| compound | symmetry | case | method | remark | result |
|---|---|---|---|---|---|
| α-anhydrous magnesium chloride | R-3m, No. 166 | Se at the Cl position (Se_Cl), 12.5% Se-doped, under +2% (0001) epitaxial strain | r²SCAN+D3(BJ) | - | net magnetic moment of the simulation cell (spin only) 1 μ_B; highest spin magnetic moment among all atomic sites 0.351 μ_B |
| (1 0 0)-oriented ordered Sn0.5Ge0.5O2 surface | I-4m2, No. 119 | t_film = 5.8 Å | r2SCAN meta-GGA | - | mean nearest-neighbour (NN) spacing 1.879 angstrom; geometric slab thickness excluding atomic radii 5.017 angstrom; min. internuclear distance 1.735 angstrom |
| K5Ba2Sb3 | I4/mmm, No. 139 | - | PET-MAD-S 1.6 (machine-learned potential) | - | atomic volume 44.3 A^3/atom |
| ordered Ga0.125Al0.875 | R-3m, No. 166 | - | DFT-LDA | - | density of states N(E) averaged over approximately E_F ± 0.4 eV 0.379 states/eV per atom |
| LiSbS3 | R3c, No. 161 | neutral interstitial S (S_i), 30-atom cell, μ_i = μ_i(pure element) | DFT-LDA | doubtful: it includes the strain energy of another functional's geometry | ΔE_f -0.42 eV |
| (11-20)-oriented ordered Mg0.5Hg0.25Zn0.25Te surface | R3m, No. 160 | t_film = 6.9 Å | DFT (PBE) | - | specific surface energy 0.24 J/m² |
| (1 0 0)-oriented Zr4AgCu surface | C2/m, No. 12 | t_film = 11.4 Å | DFT (PBEsol) | - | specific surface energy 2.36 J/m² |
| Hf2CN | P4/mmm | - | optB86b-vdW | - | atomic volume 12.0 A^3/atom |